First-principles data

formula	case	theory	saddle-point distance R(N···H) of the bond formed in the reaction [Å]	TS bond length of the scissile C-H bond [Å]	lower bound for the imaginary frequency ν‡ at the saddle point [1/cm]
(000-1) face of 4H-SiC terminated by hydrogen	reaction NH2(g) + H* → NH3(g) (abstraction by a radical) at a surface C atom, 0.98 nm² surface cell	r2SCAN+rVV10	1.42	1.23	777